With r2SCAN, we obtain for CsAuF6 (P3m1) an enthalpy of formation of -1.69 eV per atom.
Calculations on KBi₂CuS₄ (Cmc2₁) with r2SCAN yield an enthalpy of formation of -0.65 eV per atom.
Calculations on Be₉H₄O₇ (I4̄m2) with r2SCAN+rVV10 yield an enthalpy of formation of -2.09 eV per atom.
With r2SCAN, we obtain for Gd₂Co₂I (P6̄m2) an enthalpy of formation of -0.58 eV per atom.
With r2SCAN, we obtain for Mg₃Rh (P6₃cm) an enthalpy of formation of -0.34 eV per atom.
Calculations on Hf₂ON₂ (Iba2) with r2SCAN yield an enthalpy of formation of -2.48 eV per atom.
With PBE, we obtain for BaNiP (P6₃/mmc) an enthalpy of formation of -0.78 eV per atom.
With r2SCAN, we obtain for TbBi₂O₄Cl (P4/mmm) an enthalpy of formation of -2.24 eV per atom.
Calculations on CsAgSc₂S₄ (R3m) with r2SCAN yield an enthalpy of formation of -1.69 eV per atom.
Calculations on CaMgSiS₄ (Pnma) with r2SCAN yield an enthalpy of formation of -1.55 eV per atom.
With r2SCAN, we obtain for Ruddlesden–Popper NaYTiO₄ (P4̄2₁m) an enthalpy of formation of -3.26 eV per atom.
With r2SCAN, we obtain for MgMoZnB₂ (P3m1) an enthalpy of formation of -0.13 eV per atom.
With r2SCAN, we obtain for BaIrGa (P4/nmm) an enthalpy of formation of -0.47 eV per atom.
With r2SCAN, we obtain for CaPaGe₃ (Immm) an enthalpy of formation of -0.59 eV per atom.
With r2SCAN, we obtain for LaPt₃Ge₂ (P6/mmm) an enthalpy of formation of -0.75 eV per atom.
Calculations on GdBrCl (P63mc) with r2SCAN+rVV10 yield an enthalpy of formation of -2.19 eV per atom.
With r2SCAN+rVV10, we obtain for NaBaSb (Pnma) an enthalpy of formation of -1.06 eV per atom.
Calculations on FeCo₂Si₆ (Immm) with r2SCAN yield an enthalpy of formation of -0.29 eV per atom.
In experiments on CaHfO3 (Pnma), the formation enthalpy is -425.1 kcal/mol (298 K). Calculations on calcium hafnium oxide (Cmcm) with r2SCAN yield an enthalpy of formation of -3.59 eV per atom.
With r2SCAN, we obtain for BaPtCd (Pnma) an enthalpy of formation of -0.71 eV per atom.
With r2SCAN+rVV10, we obtain for RuSb₂Te (P1̄) an enthalpy of formation of -0.31 eV per atom.
With PBE, we obtain for CsRhPbSn₃ (Fmm2) an enthalpy of formation of -0.28 eV per atom.
Calculations on caesium lead bromide (R3̄) with r2SCAN+rVV10 yield an enthalpy of formation of -1.43 eV per atom.
Calculations on GdSI (Pmmn) with r2SCAN+rVV10 yield an enthalpy of formation of -2.03 eV per atom.
Measurements on BaBr2 (PbCl2 type, Pnma) find a formation enthalpy of -758 kJ/mol. With r2SCAN+rVV10, we obtain for fluorite-type BaBr2 (Fm-3m) an enthalpy of formation of -2.53 eV per atom.
With r2SCAN+rVV10, we obtain for ThBrCl (P-3m1) an enthalpy of formation of -1.86 eV per atom.
Calculations on BaB2O4 (I422) with r2SCAN yield an enthalpy of formation of -2.63 eV per atom.
With PBE, we obtain for SrLaIr (F-43m) an enthalpy of formation of -0.35 eV per atom.
Calculations on IrPS (P2₁/c) with r2SCAN yield an enthalpy of formation of -0.67 eV per atom.
With r2SCAN, we obtain for RhCu₆Au (Fm3̄m) an enthalpy of formation of -0.01 eV per atom.
Calculations on Ba₄ZnN₃F (I4mm) with r2SCAN+rVV10 yield an enthalpy of formation of -1.20 eV per atom.
With r2SCAN, we obtain for Ca₂YPd (Pnma) an enthalpy of formation of -0.39 eV per atom.